DFT results

Task: estimate the r2SCAN result for Ni3Sn (I4/mmm).
Answer: electronic DOS in a window of about ±0.4 eV centered on the Fermi energy 0.917 states/eV per atom

Q: What does HISS give for Fe substituting for Ti in β-Ti3Au (Pm-3n) (1 in 24) (remark: doubtful: the cell isn't fully relaxed)?
A: The electronic DOS in a window of about ±0.4 eV centered on the Fermi energy is 0.419 states/eV per atom, the spin polarization near EF is -7.48 %, the cell spin magnetic moment is 2.304 μB and the largest atomic spin magnetic moment is 3.368 μB.

Task: estimate the HSE06 result for an Au dopant on a Cr site (site 2 of 2) in Cr2MoVO6 (R3) (1 of 8 replaced).
Answer: electronic DOS in a window of about ±0.4 eV centered on the Fermi energy 0.064 states/eV per atom, spin polarization near EF -100 %, cell spin magnetic moment 3 μB and largest atomic spin magnetic moment 2.556 μB

Q: What does PBEsol give for Y2Au2Pb (P42/mnm)?
A: The electronic DOS in a window of about ±0.4 eV centered on the Fermi energy is 0.491 states/eV per atom.